First-principles data

(11-20)-oriented rhombohedral CdS surface in R3m, t_film = 4.1 Å; DFT (LDA); calculated Eg: 2.18 eV [experiment: bulk CdS (wurtzite, P63mc): band gap 2.5 eV]
(100)-oriented tetragonal YNiP2 surface in I-4m2, t_film = 9.4 Å; DFT-PBEsol; density of electronic states g(E) within roughly 0.2 eV on either side of the Fermi level: 0.464 states/eV per atom